Calculated properties

PBEsol gives Ni substituting for Co (NiCo) in ZrCo2 intermetallic (Fd-3m, cubic) (1/16 substitution) (remark: doubtful) a net spin magnetisation per cell of 1.956 μ_B. PBEsol gives the neutral H interstitial (H(i)) in beryllium zinc selenide (BeZnSe2) (R3m, rhombohedral) (28 atoms per supercell) a net spin magnetisation per cell of 1 μ_B and a maximum local spin moment of 0.217 μ_B. LDA predicts that a neutral H interstitial in trigonal Se (P3121) (27-atom cell) (remark: doubtful) has a net spin magnetisation per cell of 0.333 μ_B and a maximum local spin moment of 0.069 μ_B. PBE gives Ge substituting for N (GeN) in wurtzite InN (P6_3mc, hexagonal) (1/18 substitution) (remark: doubtful: the moment doesn't fit the electron count, so bands are partly filled on this k-mesh) a net spin magnetisation per cell of 0.704 μ_B and a maximum local spin moment of 0.116 μ_B. PBE predicts that a neutral Te monovacancy (VTe) in Mn2SeTe (Cm, monoclinic) (32 atoms per supercell) has a net spin magnetisation per cell of 0.000 μ_B and a maximum local spin moment of 4.130 μ_B. mBJ predicts that Hf substituting for Ta (HfTa) in TaLi2SbO6 (R3, rhombohedral) (1/4 substitution) has a net spin magnetisation per cell of 1 μ_B and a maximum local spin moment of 0.231 μ_B. r2SCAN gives a neutral La monovacancy (VLa) in lanthanum oxide (La2O3) (C2/m, monoclinic) (30-atom simulation cell, -2.4% equibiaxial strain parallel to (10-10)) a net spin magnetisation per cell of 3 μ_B and a maximum local spin moment of 0.667 μ_B. optB88-vdW predicts that P substituting for S in W2SSe3 (P-3m1) (25% P) (remark: doubtful) has a net spin magnetisation per cell of 0.177 μ_B and a maximum local spin moment of 0.077 μ_B. r2SCAN gives N substituting for O (NO) (4-fold site) in M-NbYO4 (doped with 3.12% nitrogen) a net spin magnetisation per cell of 1 μ_B and a maximum local spin moment of 0.577 μ_B. PBE gives In substituting for Pb (InPb) (site 2 of 2) in lead zirconium titanium oxide (Pb2ZrTiO6) (P4mm, tetragonal) (1/8 substitution) (remark: doubtful) a net spin magnetisation per cell of 1 μ_B and a maximum local spin moment of 0.158 μ_B. PBEsol predicts that a neutral Sn monovacancy (VSn) (site 1 of 2) in lithium aluminum tin oxide (LiAlSn2O6) (R3, rhombohedral) (40 atoms per supercell) has a net spin magnetisation per cell of 3.999 μ_B and a maximum local spin moment of 0.521 μ_B. PBEsol predicts that a neutral Ga vacancy in InGaO3 (R3c) (40-atom cell) has a net spin magnetisation per cell of 2.999 μ_B and a maximum local spin moment of 0.327 μ_B.